Computed values

| crystal | symmetry | system | theory | remark | result |
|---|---|---|---|---|---|
| amorphous Zr2Al2O7 | - | one Ne atom, at one cell's bottleneck, in a ring of 3 Al, 2 Zr and 5 O atoms, centred 1.2 Å from the nearest atom of the undisturbed glass, closest contact Ne to O 2.11 Å | r2SCAN on r2SCAN+rVV10 geometries | not checked against measurements; a learned potential made the glass; bonds of the glass change; counted from a lower form of the glass | overall permeation barrier along the optimal minimum-energy path (MEP) through the glass, referenced to the isolated gas species 2.98 eV; diffusion activation energy ED (maximum along the most favourable pathway through the glass, measured from the most stable site) 2.58 eV |
| Cl on O's site in amorphous Ga-Zn oxide (Ga:Zn = 5:1) | - | mean over sites | r2SCAN meta-GGA | a learned potential made the glass; not checked against measurements | energy of reaction of ½Cl2 with the oxygen vacancy of charge 0 to give a filled site of charge +1 (Fermi level at the bottom of the conduction band, negative if energetically favourable) -0.97 eV |
| bare GaP(110) | - | etch step COF2(g) → COF (on 1 P) + F (on 1 Ga) (COF2 breaking its C-F bond), 1.25 nm² cell | r2SCAN+rVV10 | the adsorbed state is a chemically bound adduct; the path starts from an adduct | change in zero-point energy on adsorption, before reaction 0.01 eV |
| interstitial hydrogen near the interface between amorphous La2O3 and the underlying amorphous HfO2 | - | host a-La2O3, depth from interface 2: 6.3 Å, bonded neighbors: 1 O at q = +1, 4 La at q = -1 | r2SCAN meta-GGA | one site in one model; a metastable level in HSE06; the H stays a proton, with its electrons on the stack's own atoms; its depth differs with its charge; the same calculation in HSE06 missed its lab check | thermodynamic charge-state transition energy (0/-1) measured from the valence band top of amorphous La2O3 1.43 eV |
| cubic ZnSe | - | Ti replacing Zn, spin state with total moment 0 μB for defect charge +2 and 1 μB for defect charge +1 | HSE06 hybrid DFT | such energies were too low in their lab check | vertical photoluminescence energy for electron capture at charge +2 1.72 eV; vertical absorption energy for exciting a valence band electron to the defect at charge +2 0.70 eV |
| non-crystalline In-Zn oxide of metal composition In:Zn = 1:3 | - | In atom (bonded to 6 O; 3.38 Å from the defect) at interstitial H (charge -1; as a hydroxyl; nearest metals In at 2.4 Å, In at 2.5 Å, Zn at 2.6 Å, Zn at 2.8 Å and In at 3.0 Å) | LAK on r2SCAN geometries | such values missed their lab check, which had only other elements; a learned potential made the glass; it may ionize in a larger cell; metals trap two of the electrons, and in HSE06 such forms are almost never as stable as charge +1 | indium-115 quadrupolar coupling C_Q -232 MHz |
| ligand-exchange pathway from WCl5 + Al(C2H5)3 to W(C2H5)Cl4 + Al(C2H5)2Cl in the gas phase | - | - | PBE0-D3(BJ)//ωB97X-D3(BJ) | not checked against measurements; strong spin-orbit coupling is left out | ΔrH(298 K) -95.9 kJ mol⁻¹ |
| bare monoclinic HfO2(001) | - | ordered monolayer of the phosphonic acid C6H6F9O3P (R-PO(OH)2 → RPO3H* + H*, R = 1H,1H,2H,2H-perfluorohexyl, H* on a surface anion), 1.9 molecules per nm², 1 per cell | rev-vdW-DF2 | protons moved, so the layer isn't quite the equation's product; includes a rearrangement of the surface | number of gauche torsions along the tails, Ng 0 per cell; average number of bonds between adsorbate and surface, Nb 5 per molecule; mean d(O_mol–Hf_surf) 2.27 Å |
| a shorted capacitor of polar (Pca21) Hf0.5Zr0.5O2 (001) between W(110) electrodes | - | 8 cation planes thick, ordered alloy, bcc W strained to fit the film, abrupt single-domain model, polarization counted from cubic fluorite, with Ti in place of the metal of the electrode's first plane at its top interface | PBEsol on r2SCAN+rVV10 geometries | not checked against measurements; a band edge is near the Fermi level in r2SCAN+rVV10, so carriers may spill into the film; electrons in the film probably pin an interface's barrier | change in mean electron barrier of both interfaces on polarization reversal (Pup − P_down) -0.67 eV |
| Al3Sc | Pm-3m, cubic | randomly placed interstitial F atoms, concentration of 2.9 per 100 host sites | LDA on PBEsol geometries | the interstitials may not be on their most stable site | N(EF) 0.34 states/(eV atom) |
| gaseous RhCp(CO)(py) | - | name: carbonyl(cyclopentadienyl)(pyridine)rhodium | binary-encounter-Bethe (BEB) theory on G0W0 levels//ωB97X-D3(BJ) | not checked against measurements | peak electron-impact total ionization cross section (TICS) 37.5 Å²; electron impact energy at maximum σ_ion 74 eV |
| isolated Cu adatom on strained Ag(111) (in-plane εxx = εyy = −1.5%) | - | - | r2SCAN+rVV10 | not checked against measurements | ΔE_hop, easy direction 0.075 eV |
| corundum-type Ga2O3 | - | Mg in an interstitial position, net charge +2 e | r2SCAN meta-GGA | - | nearest-neighbor Mg–O distance (6 O atoms) 2.00 Å; force constant k of the Mg–O stretch (6 nearest O atoms) 4.4 eV/Å²; nearest-neighbor Mg–Ga distance (2 Ga atoms) 2.36 Å; force constant k of the Mg–Ga stretch (2 nearest Ga atoms) 9.0 eV/Å² |
| uncovered, distorted (100) face of TaN in its cubic phase | - | C atom (bonded to 2 O, and to N and 2 Ta of the surface) of intact adsorbed CO2, surface coverage 0.65 nm⁻² | r2SCAN on r2SCAN+rVV10 geometries | the thin slab distorts; the surface is metastable, as it has a lower form; a bond of the surface opens | C Bader charge (ground state) 1.29 e; final-state Bader charge of C, including the core-hole charge 0.20 e; number of electrons gained by the adsorbate on core-hole formation from Bader analysis, which overestimates the charge transfer 1.25 |
| Mo3Al | Pm-3n, cubic | Cr replacing Mo | PBEsol on r2SCAN geometries | - | μ(Cr) 0 μ_B |
| amorphous phase of In-Ga-Zn-O with 2:3:1 cation stoichiometry | - | O atom (bonded to 2 In and 1 Ga; 3.74 Å from the defect) at an O vacancy (charge +2; the missing O was bonded to 4 In; nearest metals In at 2.0 Å, In at 2.3 Å, In at 2.3 Å, In at 2.4 Å and Ga at 3.8 Å) | r2SCAN meta-GGA | such values missed their lab check; a learned potential made the glass; includes a lasting rearrangement of the glass | C_Q(¹⁷O) 6.04 MHz; asymmetry parameter of the nuclear quadrupole interaction 0.22 |